## Im-3 IrP3(100) on I4/mmm Ba2SnO4(001)
r2SCAN+rVV10 results
work of separation: 1.15 J/m²
shortest distance across: 1.67 Å
interface dipole: 3.90 eV

## Ag(110) [Fm-3m]/LaScO3(001) [Pnma] interface
r2SCAN+rVV10 results
remark: this method failed a lab check: work of separation
work of separation: 0.959 J/m²

## BaF2(110) [Fm-3m]/InAs(110) [F-43m] interface
r2SCAN+rVV10 results
work of separation: 0.627 J/m²
shortest distance across: 2.25 Å
interface dipole: -2.16 eV

## Ru7B3(11-20) [P6_3mc]/LiC(101) [Immm] interface
r2SCAN+rVV10 results
remark: this method failed a lab check: work of separation
work of separation: 1.94 J/m²

## I4/mmm Ba2ZrO4(001) on F-43m InAs(110)
r2SCAN+rVV10 results
work of separation: 0.596 J/m²
shortest distance across: 2.15 Å
interface dipole: -2.58 eV

## Ti3InN(100) [Pm-3m]/Bi2O2Te(103) [I4/mmm] interface
r2SCAN+rVV10 results
remark: this method failed a lab check: work of separation
work of separation: 2.69 J/m²

## Ni3S2(01-12) [R32]/KCuO2(110) [Cmcm] interface
r2SCAN+rVV10 results
remark: this method failed a lab check: work of separation
work of separation: 1.41 J/m²

## Fm-3m Ir(100) on Fm-3m LiI(100)
r2SCAN+rVV10 results
remark: this method failed a lab check: work of separation
work of separation: 1.05 J/m²

## MnS(100) [Fm-3m]/Al2O3(11-23) [R-3c] interface, lattice match 2
r2SCAN+rVV10 results
work of separation: 1.37 J/m²
shortest distance across: 2.09 Å
interface dipole: 0.898 eV

## Nb2AlC(0001) [P6_3/mmc]/Au(111) [Fm-3m] interface, lattice match 2
r2SCAN+rVV10 results
work of separation: 3.95 J/m²
shortest distance across: 2.68 Å
contact potential: -0.548 eV

## ZnO(10-10) [P6_3mc]/SiC(111)B [F-43m] interface
r2SCAN+rVV10 results
work of separation: 3.58 J/m²
shortest distance across: 1.66 Å
interface dipole: -0.921 eV

## CoF2(100) [P4_2/mnm]/CaSnO3(100) [Pnma] interface, lattice match 2
r2SCAN+rVV10 results
work of separation: 1.91 J/m²
shortest distance across: 1.87 Å
interface dipole: 0.423 eV

## Sb(0001) [R-3m]/CaWO4(001) [I4_1/a] interface
r2SCAN+rVV10 results
remark: this method failed a lab check: work of separation
work of separation: 0.291 J/m²

## P4/mmm CoPt(100) on P63/mmc BN(0001)
r2SCAN+rVV10 results
remark: this method failed a lab check: work of separation
work of separation: 0.576 J/m²

## Fm-3m Pt(110) on P41212 Ti5Si4(101)
r2SCAN+rVV10 results
work of separation: 5.71 J/m²
shortest distance across: 2.29 Å
contact potential: 1.05 eV

## BaMg2As2(0001) [P-3m1]/Si(100) [Fd-3m] interface, lattice match 4
r2SCAN+rVV10 results
work of separation: 1.22 J/m²
shortest distance across: 2.43 Å
interface dipole: -1.59 eV